Calculated properties

With anisotropic Eliashberg theory in r2SCAN, we obtain for Ru2GeP (space group P21/m) (spin-orbit: if heavy) a superconducting transition temperature from anisotropic Eliashberg theory in r2SCAN, including any correction for spin-orbit coupling of 0.0 K.
Calculations on Ti3ON (space group C2/m) (spin-orbit: if heavy) with anisotropic Eliashberg theory in r2SCAN yield a superconducting transition temperature from anisotropic Eliashberg theory in r2SCAN, including any correction for spin-orbit coupling of 4.8 K.